Calculated properties

According to HISS, SrPtMg2Si (I4mm) has a calculated band-gap energy of 0.00 eV.
At the HSE level, wurtzite ZnS (-1% (10-10) biaxial strain) shows a calculated band-gap energy of 3.50 eV. In the lab, unstrained ZnS (2H, P63mc) shows a band gap of 3.91 eV (2 K, gap at Gamma).
At the HSE level, Zr3TaC2N2 (R-3m) (-1.5% biaxial strain in the (0001) plane) shows a calculated band-gap energy of 0.00 eV.
According to MS2, Mg4Se3O5 (R3, No. 146) has a calculated band-gap energy of 1.93 eV.
At the PBE0 level, Mg2SiO4 (Cmc21, No. 36) (external pressure of 15 GPa) shows a calculated band-gap energy of 8.34 eV. As measured, Mg2SiO4 (forsterite, Pnma) at ambient pressure has a band gap of 8.4 eV (single crystal).
At the GGA-PBEsol level, Al6As5Sb (P-4m2, No. 115) (external pressure of 2 GPa) shows a calculated band-gap energy of 0.94 eV.
At the HISS level, Al6CuAuBa2 (R-3m, No. 166) shows a calculated band-gap energy of 0.00 eV.
At the sX-LDA level, L12 Rh3Sc (using the TaRh3 cell parameters) shows a calculated band-gap energy of 0.00 eV.
At the HSE level, Nb3NaO8 (C2/c, No. 15) shows a calculated band-gap energy of 4.47 eV.
According to HSE, MgZn2SeTe2 (Imm2) (+6.75% shear strain between [100] and [010]) has a calculated band-gap energy of 2.46 eV.
According to HSEsol+SOC, PdInSb (P3m1) has a calculated band-gap energy of 0.00 eV.
According to MVS, tetragonal zircon VBiO4 has a calculated band-gap energy of 2.57 eV.
At the rVV10 level, PtAlF6 (C2/m) (on the lattice of PtInF6) shows a calculated band-gap energy of 0.00 eV.
According to SOGGA, ZrHf3C4 (Cmmm) has a calculated band-gap energy of 0.00 eV.
At the r²SCAN level, Al2Zn2Sr (P4/mmm, No. 123) shows a calculated band-gap energy of 0.00 eV.
At the r²SCAN level, Co2VNbTi8 (I4/mmm, No. 139) (+1% (001) biaxial strain) shows a calculated band-gap energy of 0.00 eV.